At the SOGGA11 level, the point defect As_Sb in Au3Sb2 in Ibam (1/12 substitution) shows a DOS within ~0.4 eV of EF of 0.412 states/eV per atom.
According to PET-OMat-S (machine-learned potential), Sn2Cu in Fm-3m has a volume per atom of 23 Å3/atom.
According to HSE06, the point defect O_i^{0} in Sn7Pd5 in I4mm (periodic cell with 36 atoms) has a DOS within ~0.4 eV of EF of 0.280 states/eV per atom.
At the BLYP level, the (110) surface plane of Sn3CdSe4 in P4/mmm (film thickness 14.7 Å) shows a DOS within ~0.2 eV of EF of 0.052 states/eV per atom.